{"compound": "Fe2CoNiPd4P4", "space_group": "I-42m", "system": "+4.5% shear strain between [100] and [001]", "method": "DFT-r2SCAN", "density of states within about 0.4 eV of the Fermi energy [states/eV per atom]": 0.360, "E(ε) − E(0) [meV/atom]": 3.445, "shear stress τ [GPa]": 2.019}
{"compound": "ZnGePSb", "space_group": "Cc", "method": "DFT-HSE06", "Γ-point frequency of the computational cell's topmost phonon branch [cm^-1]": 369.4}
{"compound": "MgPd2Sn", "space_group": "Fm-3m", "method": "DFT (LDA)", "remark": "without LO-TO splitting", "top zone-centre optical mode [cm^-1]": 254}
{"compound": "AlRuY", "space_group": "P-6m2", "method": "PET-OMAD-S (machine-learned potential)", "remark": "without LO-TO splitting", "top zone-centre optical mode [cm^-1]": 342}
{"compound": "Ag2CdS4Si", "space_group": "Pmn2_1", "system": "+1.2% equibiaxial strain in (010)", "method": "DFT-r2SCAN", "remark": "without LO-TO splitting", "top zone-centre optical mode [cm^-1]": 516}
{"compound": "cubic antiperovskite IK3O", "method": "HISS+SOC", "calculated minimum direct band gap [eV]": 2.922}
{"compound": "CuLaS2", "space_group": "P3m1", "system": "sheared by +0.75% between the [0001] and [1-100] axes", "method": "DFT-HSE06", "average nearest-neighbour interatomic distance [Å]": 2.478, "minimum distance from La to its nearest neighbors [Å]": 2.803, "distance from lanthanum to the furthest atom in its first coordination sphere [Å]": 2.950}
{"compound": "Ga2In2S3Se", "space_group": "Cm", "method": "HSE06+D3(BJ)", "lowest optical phonon frequency at Γ (imaginary shown as negative) [cm^-1]": 54.30}